First-principles data

VASP (HSE06 single points, Freysoldt) predicts that defect complex of a threefold-coordinated vacancy and an adjacent tin impurity in HfO₂ at Δμ(O) = −3 eV has a thermal trap depth (1st electron) of 2.33 eV, a first-electron lattice relaxation energy E_rel of 1.72 eV, a correlation energy U of the defect center of -0.581 eV and a binding energy E_bind of 0.390 eV.

VASP (PBEsol, Makov-Payne) gives complex of a 4-fold coordinated vacancy with neighboring Ti and La atoms in ZrO₂ for Δμ(O) = −4.15 eV a thermal trap depth (1st electron) of 0.792 eV and a first-electron lattice relaxation energy E_rel of 0.950 eV.